DFT results

PBEsol + transition-state theory with r2SCAN vibrations gives WSi2 in I4/mmm (0.2 at.% W-rich) (remark: the same calculation in r2SCAN missed its lab check on diffusion in compounds; may not be converged with the cell's size; a lower path may exist) an Arrhenius activation energy of the basal-plane mass-transport diffusion coefficient of Si (not the tracer coefficient) at 300 °C of 1.34 eV, a common logarithm of the basal-plane net-transport diffusivity (not the tracer value) of silicon in cm²/s at 100 °C of -20.8, a common logarithm of the basal-plane net-transport diffusivity (not the tracer value) of silicon in cm²/s at 300 °C of -14.6 and a common logarithm of the basal-plane net-transport diffusivity (not the tracer value) of silicon in cm²/s at 400 °C of -12.8.